First-principles data

HSE12 run on CdMgSSe (space group P3m1), As substitutional on S (site 3 of 3), 1 in every 9 substituted finished: computed maximum gap around the Fermi energy = 1.371 eV, computed gap between the highest occupied and lowest unoccupied levels = 1.371 eV, cell spin magnetic moment = 1 μ_B, maximum local spin moment = 0.407 μ_B